Computed values

[r2SCAN ΔSCF] amorphous InGaZnO4 of low density (5.24 g/cm³), O atom (of a hydroxyl; neighbours Ga at 2.02 Å (which has 5 O), In at 2.06 Å (5 O); H at 0.981 Å; 0.98 Å from the defect) at interstitial H (charge +1; as a hydroxyl; nearest metals Ga at 2.5 Å, Ga at 2.6 Å, Zn at 2.6 Å, In at 2.7 Å and Ga at 2.9 Å) (remark: a learned potential made the glass; without the cell's charged background, about 0.2 eV higher per unit of positive charge): O 1s XPS binding energy shift vs. the mean over O atoms in the defect-free film = 0.95 eV